| Crystal | Symmetry | Functional | E_above_hull [meV atom⁻¹] | Cohesive energy [eV atom⁻¹] | Theoretical density [g cm⁻³] | Formation enthalpy with spin-orbit coupling [eV atom⁻¹] |
|---|---|---|---|---|---|---|
| Eu3O7Sb | Cmcm | r²SCAN | 0.0 | 5.41 | 7.51 | -2.786 |